| Compound | Symmetry | System | Functional | Defect formation energy [eV] |
|---|---|---|---|---|
| Ca4BaS5 | I4/mmm | neutral S vacancy, S-rich | r2SCAN meta-GGA | 4.4 |